Within HSE06 on r2SCAN+rVV10 geometries, Ca/Sn co-substituted AlN in the layered hexagonal phase, kept flat, with cation-site fractions of 12.5% and 12.5%, respectively (no applied stress, one SQS realization with cell contents Al36Ca6Sn6N48) (remark: not checked against measurements) is found to have a ΔE relative to wurtzite of 241.2 meV per formula unit.